Simulation summary

PBE run on monoclinic TiSiC2 in Cm, +2.4% (001) biaxial strain, out-of-plane dimension fixed finished: theoretical lowest direct bandgap = 1.002 eV